At the r2SCAN-D4//ωB97X-D3(BJ) level, the polar dissociation of an isolated SeO<sub>2</sub> molecule to SeO⁺ and O⁻ by electron impact (remark: not checked against measurements) shows a thermochemical threshold energy at 0 K of 12.79 eV.
At the transition-state theory on r2SCAN+rVV10 level, the reaction Si-F + H2O → Si-OH + HF of one molecule with one Si-F bond in fluorinated silica glass (SiOF) at 7 at.% F (simulated as Si<sub>36</sub>F<sub>8</sub>O<sub>68</sub>) (single 1.58 Å bond chosen as typical, d(Si–F) = 1.58 Å and d(Si–O) = 1.60, 1.62, 1.62 Å at the attacked Si, leaving F coordinated to 1 Si) (remark: not checked against measurements; the glass is a bond-switching model; may be several orders of magnitude too high; no tunnelling or back reaction) shows a log10 of the rate constant in s⁻¹ (once the molecule is beside the bond, 25 °C) of -9.7 and a log10 of the rate per bond in s⁻¹ (in equilibrium with the gas at 1 bar, 25 °C) of -9.9.